formula	space group	system	functional	ΔHf [eV/atom]
Yb3Mg2Ga	P-3m1	-	r2SCAN	-0.3
Ti₂CoNi	Fm-3m, no. 225	spin polarisation off	r2SCAN	-0.3
LiOsSn₄	I4/mcm, no. 140	-	r2SCAN	-0.1
FeAlNbO₆	P1, no. 1	-	r2SCAN+U	-2.4